Computed values

We ran DFT (r2SCAN) on Mg13Ir3 in R-3c and found that its Ir 5d contribution to N(EF) in states per eV per Ir atom is 0.51.
We ran DFT (r2SCAN) on Rb3MnH6 in Fm-3m and found that its 4p-projected electron count per Rb site in the occupied bands is 6.0, its EF-referenced center of mass of the occupied Rb 4p partial DOS is -13.36 eV, its 3d-projected electron count per Mn site in the occupied bands is 5.7, its EF-referenced center of mass of the occupied Mn 3d partial DOS is -3.23 eV, its 1s-projected electron count per H site in the occupied bands is 1.4 and its EF-referenced center of mass of the occupied H 1s partial DOS is -4.35 eV.
We ran DFT (r2SCAN) on V4InC2P in P-6m2 and found that its mean ε2 over 800–2500 nm (interband only, no Drude term) is 30.
When CaSc2Pd4Zn in R-3m is calculated with DFT (r2SCAN), the reflectance trough wavelength is 420 nm and the R at the reflectance dip is 36 %.
We ran DFT (r2SCAN) on BaMg2Ag2Ga2 in R-3m and found that its avg. Bader vol. (Ba) is 30.6 Å3, its avg. Bader vol. (Mg) is 7.1 Å3, its avg. Bader vol. (Ag) is 28.8 Å3 and its avg. Bader vol. (Ga) is 30.3 Å3.
We ran r2SCAN+rVV10 shifted to the HSE06 gap on Rb3ErY2S6 in C2/m and found that its refractive index along c* at a wavelength of 589 nm is 2.17, its refractive index n along [010] at λ = 589 nm is 2.26 and its a-axis refractive index at 589 nm is 2.26.
When C4H12F6N10Si in P-1 is calculated with r2SCAN+rVV10, the C44 is 19.6 GPa, the C55 is 17.3 GPa, the C66 is 14.5 GPa, the C14 is 16.6 GPa, the C15 is -8.0 GPa and the C16 is -5.2 GPa.
When NaPbLaBr6 in P-31c is calculated with r2SCAN shifted to the HSE06 gap with spin–orbit coupling, the long-wavelength limit of the optical refractive index n∞ is 1.96, the electronic contribution to the dielectric constant is 3.83, the real part of the complex refractive index at 589 nm is 2.03, the double refraction at long wavelengths is 0.024, the birefringence at a wavelength of 589 nm is 0.025 and the Abbe's number is 17.
When YCr6Ge6 in Amm2 is calculated with DFT (r2SCAN), the C44 is 79.3 GPa, the C55 is 85.1 GPa and the C66 is 85.7 GPa.
We ran r2SCAN+rVV10 on the 119Sn Mössbauer spectrum of CaMgSnAs2 in Cmc21 and found that its tin isomer shift referenced to SnO2 or CaSnO3 is 2.73 mm/s, its quadrupole splitting (QS) at the Sn site is 1.26 mm/s, its EFG tensor eigenvalue Vzz for Sn is -15.1 ×10²¹ V/m² and its η of the EFG at Sn is 0.20.
When potassium trifluorostannate(II) in P-1 is calculated with r2SCAN with spin–orbit coupling, the spin-orbit-induced spin splitting in the valence band is 0.00 meV, the valence-band linear Rashba/Dresselhaus spin-splitting coefficient is 0.00 eV Å, the spin splitting of the conduction band is 0.00 meV and the conduction band spin splitting parameter αc is 0.00 eV Å.
We ran r2SCAN+rVV10 on LiReCl6 in C2/m and found that its 5d-projected electron count per Re site in the occupied bands is 4.8, its centroid of the occupied Re 5d PDOS (E_VBM = 0) is -3.92 eV, its 3p-projected electron count per Cl site in the occupied bands is 5.3 and its centroid of the occupied Cl 3p PDOS (E_VBM = 0) is -2.83 eV.
When LaPd2Al2 in I4/mmm is calculated with DFT (r2SCAN), the ε′(633 nm) is -6.1 and the imaginary part of the dielectric function at 633 nm is 7.6.
We ran r2SCAN+rVV10 on Nb2SiS10 in P21212 and found that its valence band DOS mass is 5.0 m_0, its Nv at 300 K is 2.8e+20 cm^-3 and its spacing between the uppermost valence band and the next one of like spin is 0.03 eV.
When Sc4PdGa3 in P4/mmm is calculated with DFT (r2SCAN), the CIE 1976 lightness is 79, the CIELAB a* is -1, the CIELAB yellow-blue coordinate b* is 3 and the C*ab is 3.
We ran r2SCAN shifted to the HSE06 gap on K2S2O8 in P-1 and found that its optical absorption edge at 1 μm⁻¹ (direct transitions only) is 6.38 eV, its calculated absorption onset relative to the band gap is 0.05 eV, its optical absorption edge at 10 μm⁻¹ (direct transitions only) is 7.58 eV, its α at 589 nm (direct transitions only) is 0.00 per μm and its maximum theoretical PV efficiency for a 0.5-micrometer-thick absorber (direct absorption only) is 0.0 %.